Calculated properties

Q: What does HSE06 with spin-orbit coupling give for K₂Ag₄Se₃ [C2/m]?
A: The minimum direct gap minus fundamental gap from HSE06 with spin-orbit coupling is 0.00 eV and the HSE06 band gap reduction due to spin-orbit coupling is 0.02 eV.